Task: estimate the r2SCAN result for Ba7PtTi32O72 (Amm2).
Answer: mass density 4.58 g cm⁻³, energy relative to the most stable decomposition products 17 meV/atom and cohesive energy Ec 6.64 eV per atom

Q: What does r2SCAN give for SrZn2 (Imma)?
A: The magnetic moment per atom is 0.00 μB per atom.

Q: What does r2SCAN give for MoFe3B4 (Pmmn)?
A: The heat of formation is -0.30 eV per atom.

Task: estimate the r2SCAN result for SrLa4O6 (Cmcm).
Answer: heat of formation -3.25 eV per atom

Q: What does r2SCAN+rVV10 give for Bi2O2S (Pnnm)?
A: The average volume per atom is 17.6 Å3/atom.

Q: What does r2SCAN give for Sc16Ni3Pd5 (R3m)?
A: The modulus of rigidity (G) is 26 GPa and the Young's modulus (Y) is 71 GPa.

Task: estimate the r2SCAN result for LiSr5GdMg5O12 (P21/m).
Answer: heat of formation -2.90 eV per atom

Task: estimate the HSE06 result for In2GaAs3 (I-4m2).
Answer: theoretical band gap Eg 0.51 eV